{"compound": "AlGaTi₂", "space_group": "Pmmm", "method": "MACE-MPA-0 (machine-learned potential)", "volume [Å³ per atom]": 15.9}